Computed values

When the reaction SiH3Cl(g) → SiH3* + Cl* (dissociative adsorption) at neighbouring atoms of two dimers in one row (bare Si and bare Si) on hydrogen-passivated (2×1) reconstruction of the silicon (001) surface, outside the reaction site (surface cell area 2.36 nm²) is calculated with transition-state theory on RPBE//r²SCAN+rVV10 (remark: r2SCAN+rVV10 missed its lab check on barriers), the log10 of the rate in s⁻¹ per unoccupied site for gas-phase reactant at 1 Torr crossing the barrier at 400 °C is -1.7, the log10 of the rate in s⁻¹ per unoccupied site for gas-phase reactant at 1 Torr crossing the barrier at 600 °C is -0.7, the log10 of the rate in s⁻¹ per unoccupied site for gas-phase reactant at 1 Torr crossing the barrier at 800 °C is -0.1 and the log10 of the rate in s⁻¹ per unoccupied site for gas-phase reactant at 1 Torr crossing the barrier at 1000 °C is 0.3.
We ran transition-state theory on rev-vdW-DF2//r²SCAN+rVV10 on the etch step (*O)3Si(OH) + HF(g) → (*O)2SiF(OH) + *OH (HF breaking the Si-O back bond, with a neighbouring group of the surface as the proton's relay) on α-cristobalite SiO2(101) with 4.9 single Si-OH groups per nm² (surface unit cell of 1.63 nm²) (remark: r2SCAN+rVV10 missed its lab check on barriers; a lower path may exist) and found that its base-10 logarithm of the forward rate per unoccupied site in s⁻¹, from the gas at 1 Torr, 25 °C is -22.3, its base-10 logarithm of the forward rate per unoccupied site in s⁻¹, from the gas at 1 Torr, 250 °C is -12.0, its base-10 logarithm of the forward rate per unoccupied site in s⁻¹, from the gas at 1 Torr, 600 °C is -6.5, its log10 of the rate coefficient in s⁻¹ for crossing the activation barrier from the adsorbed state, 25 °C is -22.2, its log10 of the rate coefficient in s⁻¹ for crossing the activation barrier from the adsorbed state, 250 °C is -7.5 and its log10 of the rate coefficient in s⁻¹ for crossing the activation barrier from the adsorbed state, 600 °C is 0.2.
We ran transition-state theory on ωB97M-V//r²SCAN+rVV10 with a CCSD(T) cluster correction on the etch step (*N)2(*NH)SiF + H2(g) → (*N)2SiHF···*NH2 (H2 adding across the Si-N back bond (to *NH)) on β-Si3N4(0001) terminated with 6.0 NH2/nm² and 6.0 NH/nm² (surface unit cell of 1.50 nm²) (remark: r2SCAN+rVV10 missed its lab check on barriers) and found that its base-10 logarithm of the forward rate per unoccupied site in s⁻¹, from the gas at 1 Torr, 25 °C is -45.2, its base-10 logarithm of the forward rate per unoccupied site in s⁻¹, from the gas at 1 Torr, 250 °C is -24.2 and its base-10 logarithm of the forward rate per unoccupied site in s⁻¹, from the gas at 1 Torr, 600 °C is -13.0.
We ran transition-state theory on rev-vdW-DF2//r²SCAN+rVV10 on the ligand transfer F* + SiCl4 → Cl* + SiFCl3, which hands Cl to a top Al atom (originally bonded to 4 F and 2 O) on non-crystalline AlOF (surface unit cell of 1.39 nm²) (remark: r2SCAN+rVV10 missed its lab check on barriers; a lower path may exist; one site of one small amorphous model; the starting site has a lower form) and found that its base-10 logarithm of the forward rate per unoccupied site in s⁻¹, from the gas at 1 Torr, 150 °C is -9.5, its base-10 logarithm of the forward rate per unoccupied site in s⁻¹, from the gas at 1 Torr, 250 °C is -7.6, its base-10 logarithm of the forward rate per unoccupied site in s⁻¹, from the gas at 1 Torr, 350 °C is -6.2, its log10 of the rate coefficient in s⁻¹ for crossing the activation barrier from the adsorbed state, 150 °C is -2.8, its log10 of the rate coefficient in s⁻¹ for crossing the activation barrier from the adsorbed state, 250 °C is -0.1 and its log10 of the rate coefficient in s⁻¹ for crossing the activation barrier from the adsorbed state, 350 °C is 1.8.
When the etch step (*Ge)3GeCl + H2O(g) → (*Ge)2GeCl(OH) + *GeH (H2O breaking the Ge-Ge back bond) on Ge(111) surface with each topmost Ge atom bonded to one Cl atom (1.25 nm² supercell) is calculated with transition-state theory on HSE06-D3(BJ)//r²SCAN+rVV10 (remark: r2SCAN+rVV10 missed its lab check on barriers), the log10 of the forward rate per vacant site (s⁻¹) from the gas at a reactant partial pressure of 1 Torr and 25 °C is -35.6, the log10 of the forward rate per vacant site (s⁻¹) from the gas at a reactant partial pressure of 1 Torr and 250 °C is -19.5, the log10 of the forward rate per vacant site (s⁻¹) from the gas at a reactant partial pressure of 1 Torr and 600 °C is -10.8 and the log₁₀[k(25 °C)/s⁻¹] for reaction from the adsorbed complex is -29.4.
When the ligand transfer F* + HCl → Cl* + HF, which hands Cl to a top Zr atom (originally bonded to 6 F) on β-ZrF4 (-111) facet (surface unit cell of 1.80 nm²) is calculated with transition-state theory on r²SCAN+rVV10 (remark: this method missed its lab check on barriers; the products lie above the transition state), the base-10 logarithm of the forward rate per unoccupied site in s⁻¹, from the gas at 1 Torr, 150 °C is 1.0, the base-10 logarithm of the forward rate per unoccupied site in s⁻¹, from the gas at 1 Torr, 250 °C is 1.2, the base-10 logarithm of the forward rate per unoccupied site in s⁻¹, from the gas at 1 Torr, 350 °C is 1.4, the log10 of the rate coefficient in s⁻¹ for crossing the activation barrier from the adsorbed state, 150 °C is 6.0, the log10 of the rate coefficient in s⁻¹ for crossing the activation barrier from the adsorbed state, 250 °C is 7.1 and the log10 of the rate coefficient in s⁻¹ for crossing the activation barrier from the adsorbed state, 350 °C is 7.8.
When the reaction SiH2Cl2(g) → SiH2Cl* + Cl* (dissociative adsorption; SiH2Cl goes to the Ge atom and Cl to the Si atom) at the two atoms of one dimer (bare Si and bare Ge) on H-passivated Si0.75Ge0.25(001)-2×1, except at the reaction site, pseudomorphic to Si with −1.0% in-plane strain (surface cell area 2.36 nm²) is calculated with transition-state theory on HSE06-D3(BJ)//r²SCAN+rVV10 (remark: r2SCAN+rVV10 missed its lab check on barriers; a barrierless path may exist; one random arrangement of the alloy), the log10 of the rate in s⁻¹ per unoccupied site for gas-phase reactant at 1 Torr crossing the barrier at 400 °C is 3.5, the log10 of the rate in s⁻¹ per unoccupied site for gas-phase reactant at 1 Torr crossing the barrier at 600 °C is 3.0, the log10 of the rate in s⁻¹ per unoccupied site for gas-phase reactant at 1 Torr crossing the barrier at 800 °C is 2.7, the log10 of the rate in s⁻¹ per unoccupied site for gas-phase reactant at 1 Torr crossing the barrier at 1000 °C is 2.6, the lg(k/s⁻¹), adsorbed state → TS, at 400 °C is 10.7 and the lg(k/s⁻¹), adsorbed state → TS, at 600 °C is 10.9.
We ran transition-state theory on HSE06-D3(BJ)//r²SCAN+rVV10 on the reaction SiH2Cl2(g) → SiHCl2* + H* (dissociative adsorption) at the two atoms of one dimer (bare Ge and bare Ge) on clean 2-layer Ge/Si(001)-2×1 (surface cell area 2.36 nm²) (remark: r2SCAN+rVV10 missed its lab check on barriers) and found that its log10 of the rate in s⁻¹ per unoccupied site for gas-phase reactant at 1 Torr crossing the barrier at 400 °C is 0.4, its log10 of the rate in s⁻¹ per unoccupied site for gas-phase reactant at 1 Torr crossing the barrier at 600 °C is 0.6, its log10 of the rate in s⁻¹ per unoccupied site for gas-phase reactant at 1 Torr crossing the barrier at 800 °C is 0.8, its log10 of the rate in s⁻¹ per unoccupied site for gas-phase reactant at 1 Torr crossing the barrier at 1000 °C is 1.0, its lg(k/s⁻¹), adsorbed state → TS, at 400 °C is 7.0 and its lg(k/s⁻¹), adsorbed state → TS, at 600 °C is 8.0.
We ran transition-state theory on ωB97M-V//r²SCAN+rVV10 on the reaction O-AlMe(OiPr)* + H2O → O-Al(OH)(OiPr)* + CH4 (co-reactant's ligand exchange; following O-H* + AlMe2(OiPr) → O-AlMe(OiPr)* + CH4; the grafted Al is bonded to two O of the surface) on amorphous InGaZnO4 surface with an OH density of 6.9 nm⁻² (surface cell area 1.16 nm²) (remark: r2SCAN+rVV10 missed its lab check on barriers; one patch of a glass that a learned potential made) and found that its log10 of the rate in s⁻¹ per unoccupied site for gas-phase reactant at 1 Torr crossing the barrier at 200 °C is -3.9, its log10 of the rate in s⁻¹ per unoccupied site for gas-phase reactant at 1 Torr crossing the barrier at 300 °C is -2.8, its log10 of the rate in s⁻¹ per unoccupied site for gas-phase reactant at 1 Torr crossing the barrier at 400 °C is -2.1, its lg(k/s⁻¹), adsorbed state → TS, at 100 °C is -5.4, its lg(k/s⁻¹), adsorbed state → TS, at 200 °C is -1.7 and its lg(k/s⁻¹), adsorbed state → TS, at 300 °C is 0.8.
When the reaction H2S(g) → SH* + H* (dissociative adsorption) at two atoms of one trimer (bare As and bare As) on bare InAs(111)B-(2×2) (surface cell area 1.92 nm²) is calculated with transition-state theory on r²SCAN+rVV10 (remark: this method missed its lab check on barriers), the log10 of the rate in s⁻¹ per unoccupied site for gas-phase reactant at 1 Torr crossing the barrier at 400 °C is -7.6, the log10 of the rate in s⁻¹ per unoccupied site for gas-phase reactant at 1 Torr crossing the barrier at 550 °C is -5.6, the log10 of the rate in s⁻¹ per unoccupied site for gas-phase reactant at 1 Torr crossing the barrier at 700 °C is -4.3 and the lg(k/s⁻¹), adsorbed state → TS, at 400 °C is 0.1.
When the ligand transfer F* + SiCl4 → Cl* + SiFCl3, which hands Cl to a top Hf atom (originally bonded to 6 F) on HfF4(100) (1.52 nm² cell) is calculated with transition-state theory on RPBE//r²SCAN+rVV10 (remark: r2SCAN+rVV10 missed its lab check on barriers), the base-10 logarithm of the forward rate per unoccupied site in s⁻¹, from the gas at 1 Torr, 150 °C is -17.6, the base-10 logarithm of the forward rate per unoccupied site in s⁻¹, from the gas at 1 Torr, 250 °C is -14.2 and the base-10 logarithm of the forward rate per unoccupied site in s⁻¹, from the gas at 1 Torr, 350 °C is -11.8.
We ran transition-state theory on ωB97M-V//r²SCAN+rVV10 on the ligand transfer F* + SiCl3(CH3) → Cl* + SiFCl2(CH3), which hands Cl to the added Al atom (originally bonded to 5 F) on α-AlF3(01-12) with one added AlF3 unit (1.92 nm² cell) (remark: r2SCAN+rVV10 missed its lab check on barriers; a lower path may exist; the barrier may be largely the molecule's release from another site) and found that its base-10 logarithm of the forward rate per unoccupied site in s⁻¹, from the gas at 1 Torr, 150 °C is -10.1, its base-10 logarithm of the forward rate per unoccupied site in s⁻¹, from the gas at 1 Torr, 250 °C is -8.2, its base-10 logarithm of the forward rate per unoccupied site in s⁻¹, from the gas at 1 Torr, 350 °C is -6.8, its log10 of the rate coefficient in s⁻¹ for crossing the activation barrier from the adsorbed state, 150 °C is -6.8, its log10 of the rate coefficient in s⁻¹ for crossing the activation barrier from the adsorbed state, 250 °C is -3.2 and its log10 of the rate coefficient in s⁻¹ for crossing the activation barrier from the adsorbed state, 350 °C is -0.7.
When the reaction C2H2(g) → C2H2* (addition to dangling bonds; one C atom bonds to the bare site) at a bare Si atom on otherwise H-covered 4H-SiC(0001) (a neighbouring Si bears H, 0.98 nm² cell) is calculated with transition-state theory on RPBE//r²SCAN+rVV10 (remark: r2SCAN+rVV10 missed its lab check on barriers), the log10 of the rate in s⁻¹ per unoccupied site for gas-phase reactant at 1 Torr crossing the barrier at 1100 °C is 3.0, the log10 of the rate in s⁻¹ per unoccupied site for gas-phase reactant at 1 Torr crossing the barrier at 1350 °C is 3.2 and the log10 of the rate in s⁻¹ per unoccupied site for gas-phase reactant at 1 Torr crossing the barrier at 1600 °C is 3.4.
We ran transition-state theory on r²SCAN+rVV10 on the reaction SiH3CH3(g) → SiH2CH3* + H* (dissociative adsorption; SiH2CH3 goes to the Sb atom and H to the Si atom) at the two atoms of one dimer (bare Si and bare Sb) on clean Si(001) 2×1 (surface cell area 2.36 nm²) (remark: this method missed its lab check on barriers) and found that its log10 of the rate in s⁻¹ per unoccupied site for gas-phase reactant at 1 Torr crossing the barrier at 400 °C is -0.6, its log10 of the rate in s⁻¹ per unoccupied site for gas-phase reactant at 1 Torr crossing the barrier at 600 °C is 0.1, its log10 of the rate in s⁻¹ per unoccupied site for gas-phase reactant at 1 Torr crossing the barrier at 800 °C is 0.5, its log10 of the rate in s⁻¹ per unoccupied site for gas-phase reactant at 1 Torr crossing the barrier at 1000 °C is 0.9, its lg(k/s⁻¹), adsorbed state → TS, at 400 °C is 7.1 and its lg(k/s⁻¹), adsorbed state → TS, at 600 °C is 8.3.
We ran transition-state theory on RPBE//r²SCAN+rVV10 on the reaction SiH4(g) → SiH3* + H* (dissociative adsorption; SiH3 goes to the P atom and H to the Ge atom) at the two atoms of one dimer (bare Ge and bare P) on clean Ge(001) 2×1 (surface cell area 2.56 nm²) (remark: r2SCAN+rVV10 missed its lab check on barriers) and found that its log10 of the rate in s⁻¹ per unoccupied site for gas-phase reactant at 1 Torr crossing the barrier at 300 °C is -2.5, its log10 of the rate in s⁻¹ per unoccupied site for gas-phase reactant at 1 Torr crossing the barrier at 400 °C is -1.7 and its log10 of the rate in s⁻¹ per unoccupied site for gas-phase reactant at 1 Torr crossing the barrier at 500 °C is -1.1.
When the etch step CH3Cl(g) → CH3 (on 1 O) + Cl (on 1 Ti) (CH3Cl breaking its C-Cl bond) on pristine TiO2-terminated (001) facet of SrTiO3 in its tetragonal phase (surface unit cell of 1.21 nm²) is calculated with transition-state theory on rev-vdW-DF2//r²SCAN+rVV10 (remark: not checked against measurements), the base-10 logarithm of the forward rate per unoccupied site in s⁻¹, from the gas at 1 Torr, 25 °C is -11.6, the base-10 logarithm of the forward rate per unoccupied site in s⁻¹, from the gas at 1 Torr, 250 °C is -6.1, the base-10 logarithm of the forward rate per unoccupied site in s⁻¹, from the gas at 1 Torr, 600 °C is -3.0, the log10 of the rate coefficient in s⁻¹ for crossing the activation barrier from the adsorbed state, 25 °C is -9.4, the log10 of the rate coefficient in s⁻¹ for crossing the activation barrier from the adsorbed state, 250 °C is -0.4 and the log10 of the rate coefficient in s⁻¹ for crossing the activation barrier from the adsorbed state, 600 °C is 4.5.